{"formula": "cubic Zn4TeSe3", "sg": "P-43m", "xc": "r2SCAN meta-GGA", "implicit (volume expansion) part of the temperature derivative of the energy gap at 300 K [meV/K]": -0.06, "lattice expansion contribution to the zero-point renormalization of the band gap [meV]": -11, "band gap shift at 300 K due to zero-point and thermal lattice expansion [meV]": -22}
{"formula": "ZnSiAsP", "sg": "I212121", "xc": "r2SCAN meta-GGA", "fixed-lattice el-ph contribution to dE_g/dT at 300 K [meV/K]": -0.28, "explicit (electron-phonon) part of the zero-point shift of Eg [meV]": -64, "fixed-lattice el-ph ΔEg(300 K) including ZPR [meV]": -118}
{"formula": "scheelite-type SrMoO4", "sg": "I4_1/a", "xc": "r2SCAN meta-GGA", "implicit (volume expansion) part of the temperature derivative of the energy gap at 300 K [meV/K]": 0.02, "lattice expansion contribution to the zero-point renormalization of the band gap [meV]": 2, "band gap shift at 300 K due to zero-point and thermal lattice expansion [meV]": 5}
{"formula": "ZnAs2", "sg": "P21/c", "xc": "r2SCAN meta-GGA", "fixed-lattice el-ph contribution to dE_g/dT at 300 K [meV/K]": -0.23, "explicit (electron-phonon) part of the zero-point shift of Eg [meV]": -34, "fixed-lattice el-ph ΔEg(300 K) including ZPR [meV]": -84}
{"formula": "hexagonal Ba3(BO3)As", "sg": "P6_3/mmc", "xc": "r2SCAN meta-GGA", "fixed-lattice el-ph contribution to dE_g/dT at 300 K [meV/K]": -0.43, "explicit (electron-phonon) part of the zero-point shift of Eg [meV]": -178, "fixed-lattice el-ph ΔEg(300 K) including ZPR [meV]": -258}
{"formula": "InSe3", "sg": "P1", "xc": "r2SCAN meta-GGA", "fixed-lattice el-ph contribution to dE_g/dT at 300 K [meV/K]": -0.75, "explicit (electron-phonon) part of the zero-point shift of Eg [meV]": -83, "fixed-lattice el-ph ΔEg(300 K) including ZPR [meV]": -267}
{"formula": "Cu2SiS3", "sg": "Cmc21", "xc": "r2SCAN meta-GGA", "implicit (volume expansion) part of the temperature derivative of the energy gap at 300 K [meV/K]": -0.04, "lattice expansion contribution to the zero-point renormalization of the band gap [meV]": -9, "band gap shift at 300 K due to zero-point and thermal lattice expansion [meV]": -16}
{"formula": "wurtzstannite Cu2HgGeS4", "xc": "r2SCAN meta-GGA", "implicit (volume expansion) part of the temperature derivative of the energy gap at 300 K [meV/K]": -0.14, "lattice expansion contribution to the zero-point renormalization of the band gap [meV]": -26, "band gap shift at 300 K due to zero-point and thermal lattice expansion [meV]": -54}
{"formula": "BN", "sg": "F-43m", "xc": "r2SCAN meta-GGA", "temperature coefficient of the band gap at 300 K [meV/K]": -0.12, "zero-point renormalization of the band gap [meV]": -436, "band gap renormalization at 300 K [meV]": -447, "Eg(300 K) − Eg(0 K) [meV]": -11, "⟨ε∞⟩": 4.50, "observed": "electronic permittivity = 4.46 (zincblende, 300 K)"}
{"formula": "ZnScRhO4", "sg": "Imma", "xc": "r2SCAN meta-GGA", "implicit (volume expansion) part of the temperature derivative of the energy gap at 300 K [meV/K]": -0.04, "lattice expansion contribution to the zero-point renormalization of the band gap [meV]": -14, "band gap shift at 300 K due to zero-point and thermal lattice expansion [meV]": -20}
{"formula": "monoclinic YAl7N8", "sg": "Cm", "xc": "r2SCAN meta-GGA", "temperature coefficient of the band gap at 300 K [meV/K]": -0.76, "zero-point renormalization of the band gap [meV]": -509, "band gap renormalization at 300 K [meV]": -632, "Eg(300 K) − Eg(0 K) [meV]": -123, "⟨ε∞⟩": 4.60}
{"formula": "triclinic Ag3Cu3P2S8", "sg": "P1", "xc": "r2SCAN meta-GGA", "temperature coefficient of the band gap at 300 K [meV/K]": -0.34, "zero-point renormalization of the band gap [meV]": -115, "band gap renormalization at 300 K [meV]": -166, "Eg(300 K) − Eg(0 K) [meV]": -51, "⟨ε∞⟩": 7.50}
{"formula": "Cu2ZnSiSe4", "sg": "Pmn21", "xc": "r2SCAN meta-GGA", "implicit (volume expansion) part of the temperature derivative of the energy gap at 300 K [meV/K]": -0.12, "lattice expansion contribution to the zero-point renormalization of the band gap [meV]": -22, "band gap shift at 300 K due to zero-point and thermal lattice expansion [meV]": -44}
{"formula": "triclinic Hf7ZrO16", "sg": "P1", "xc": "r2SCAN meta-GGA", "temperature coefficient of the band gap at 300 K [meV/K]": -0.77, "zero-point renormalization of the band gap [meV]": -552, "band gap renormalization at 300 K [meV]": -672, "Eg(300 K) − Eg(0 K) [meV]": -120, "⟨ε∞⟩": 4.70}
{"formula": "wurtzstannite Cu2ZnSnS4", "xc": "r2SCAN meta-GGA", "fixed-lattice el-ph contribution to dE_g/dT at 300 K [meV/K]": -0.12, "explicit (electron-phonon) part of the zero-point shift of Eg [meV]": -47, "fixed-lattice el-ph ΔEg(300 K) including ZPR [meV]": -64}
{"formula": "orthorhombic Ca3AsN", "sg": "Pnma", "xc": "r2SCAN meta-GGA", "implicit (volume expansion) part of the temperature derivative of the energy gap at 300 K [meV/K]": 0.08, "lattice expansion contribution to the zero-point renormalization of the band gap [meV]": 14, "band gap shift at 300 K due to zero-point and thermal lattice expansion [meV]": 31}
{"formula": "monoclinic AlNbO4", "sg": "C2/m", "xc": "r2SCAN meta-GGA", "implicit (volume expansion) part of the temperature derivative of the energy gap at 300 K [meV/K]": -0.02, "lattice expansion contribution to the zero-point renormalization of the band gap [meV]": -10, "band gap shift at 300 K due to zero-point and thermal lattice expansion [meV]": -13}
{"formula": "Mg2CdTe3", "sg": "Cc", "xc": "r2SCAN meta-GGA", "temperature coefficient of the band gap at 300 K [meV/K]": -0.78, "zero-point renormalization of the band gap [meV]": -103, "band gap renormalization at 300 K [meV]": -284, "Eg(300 K) − Eg(0 K) [meV]": -181, "⟨ε∞⟩": 5.60}
{"formula": "HfZr3O8", "sg": "P1", "xc": "r2SCAN meta-GGA", "temperature coefficient of the band gap at 300 K [meV/K]": -0.67, "zero-point renormalization of the band gap [meV]": -524, "band gap renormalization at 300 K [meV]": -626, "Eg(300 K) − Eg(0 K) [meV]": -102, "⟨ε∞⟩": 5.00}
{"formula": "orthorhombic Sr2MgSb2", "sg": "Cmc2_1", "xc": "r2SCAN meta-GGA", "fixed-lattice el-ph contribution to dE_g/dT at 300 K [meV/K]": -0.23, "explicit (electron-phonon) part of the zero-point shift of Eg [meV]": -55, "fixed-lattice el-ph ΔEg(300 K) including ZPR [meV]": -105}
{"formula": "shandite-type Co3InSnS2", "xc": "r2SCAN meta-GGA", "implicit (volume expansion) part of the temperature derivative of the energy gap at 300 K [meV/K]": 0.05, "lattice expansion contribution to the zero-point renormalization of the band gap [meV]": 6, "band gap shift at 300 K due to zero-point and thermal lattice expansion [meV]": 17}
{"formula": "NdTm3S6", "sg": "P21/m", "xc": "r2SCAN meta-GGA", "remark": "4f levels left out", "fixed-lattice el-ph contribution to dE_g/dT at 300 K [meV/K]": -0.31, "explicit (electron-phonon) part of the zero-point shift of Eg [meV]": -119, "fixed-lattice el-ph ΔEg(300 K) including ZPR [meV]": -173}
{"formula": "tetragonal MgZn3S4", "sg": "I-42m", "xc": "r2SCAN meta-GGA", "temperature coefficient of the band gap at 300 K [meV/K]": -0.59, "zero-point renormalization of the band gap [meV]": -153, "band gap renormalization at 300 K [meV]": -265, "Eg(300 K) − Eg(0 K) [meV]": -112, "⟨ε∞⟩": 5.00}
{"formula": "Si2ON2", "sg": "Cmc21", "xc": "r2SCAN meta-GGA", "fixed-lattice el-ph contribution to dE_g/dT at 300 K [meV/K]": -0.59, "explicit (electron-phonon) part of the zero-point shift of Eg [meV]": -544, "fixed-lattice el-ph ΔEg(300 K) including ZPR [meV]": -639}